Calculated properties

At the r²SCAN level, Mo₂Cr₃C₂ in #12 shows an avg. distance from Mo to its 2 NNs of 2.252 Å.